{"formula": "hydroxylated α-quartz SiO2(10-10) with 7.6 vicinal silanols nm⁻²", "case": "etch step (*O)3Si(OH) + HF(g) + HF(g) → (*O)2SiF(OH) + *OH + HF(g) (HF breaking the Si-O back bond, with a second HF as the proton's relay), periodic slab with a lateral area of 1.31 nm²", "xc": "HSE06-D3(BJ)//r2SCAN+rVV10", "remark": "not checked against measurements; a better way to the gas may need less", "desorption energy E_des of the volatile product [eV]": 0.71}